DFT results

α-quartz SiO₂ in P3₂21, vacancy–tin complex (V_O–Sn_Si), charge +1, spin 1/2, about C1 symmetry, nucleus: O with 2 Si at 1.62 to 1.63 Å, 3.35 Å from the atom with the most spin | PBEsol on HSE06 geometries (remark: this charge is never the stable one) | isotropic ¹⁷O hyperfine coupling a: -6.18 MHz | axial ¹⁷O hyperfine coupling b (A∥ = a + 2b): -1.49 MHz | quadrupole coupling eQVzz/h of ¹⁷O: -4.99 MHz | net spin on the atom (in its Voronoi cell): 0.017 electrons
monoclinic HfO2 in P21/c, C on O's site next to a vacancy of O, charge +1, spin 1/2, on the O site with 4 Hf at a mean 2.20 Å and the O site with 3 Hf at a mean 2.08 Å, about C1 symmetry, nucleus: O with 3 Hf at 2.05 to 2.12 Å, 4.4 Å from the atom with the most spin | r2SCAN on HSE06 geometries (remark: this charge is never the stable one; in a test radical the isotropic part was over 25% off the all-electron value) | isotropic ¹⁷O hyperfine coupling a: -11.4 MHz | axial ¹⁷O hyperfine coupling b (A∥ = a + 2b): -3.16 MHz